Simulation summary

When surface-bound SiH3N(CH3)2 on (10-11)-oriented hexagonal MoSi2 with silicon termination is calculated with rev-vdW-DF2, the nearest surface Si distance from adsorbate N is 2.19 Å, the adsorbate C–N bond length is 1.49 Å, the adsorbate N–Si bond length is 1.81 Å and the longest intra-adsorbate Si-H bond length is 1.50 Å.
We ran rev-vdW-DF2 on HN(CH3)2* on Ni/Si-terminated NiSi(111) and found that its nearest surface Si distance from adsorbate N is 1.98 Å and its adsorbate C–N bond length is 1.49 Å.
When BuNH2 adsorbed on Si(100)-(2×1), with one Cl on each dimer atom (adsorbed without dissociation, 0.85/nm²) is calculated with r2SCAN+rVV10, the minimum N-Si distance between adsorbate N and surface Si is 1.95 Å, the shortest donor-H-to-acceptor distance in N-H···Cl hydrogen bonds from the adsorbate is 2.48 Å, the largest C-N bond length change upon adsorption is 0.036 Å, the largest change in C-C bond length on adsorption is -0.010 Å and the largest N-H bond length change upon adsorption is 0.010 Å.
When the surface species SiHN(C(CH3)(NCH3))(CH3) on Si-terminated NiSi2(111) is calculated with rev-vdW-DF2, the nearest surface Si distance from adsorbate N is 1.89 Å, the nearest surface Ni distance from adsorbate Si is 2.24 Å, the nearest-neighbour distance from adsorbate Si to surface Si is 2.29 Å, the longest intra-adsorbate C-N bond length is 1.47 Å, the C-C bond length of the adsorbed species is 1.50 Å and the adsorbate N–Si bond length is 1.82 Å.
When aniline adsorbed on bare CoSi2(111), ending in a Si-Co-Si trilayer (adsorbed without dissociation, 0.91/nm²) is calculated with rev-vdW-DF2, the minimum N-Si distance between adsorbate N and surface Si is 2.03 Å.